Calculated properties

| crystal | system | method | remark | As-Ga bond length (min) [Å] | maximum bond distance r_max(As–Ga) [Å] | arsenic–oxygen bond distance to the adsorbate [Å] |
|---|---|---|---|---|---|---|
| pristine GaAs(110) | surface As atom (bonded to 2 Ga, and to O of the adsorbate; 0.1 Å above the adsorbate-free surface's top heavy atom) beside reacted H2O2 (split into H2O (on Ga) and O (on As and Ga)), coverage 0.74 per nm² | r²SCAN+rVV10 | other products may be lower | 2.45 | 2.46 | 1.87 |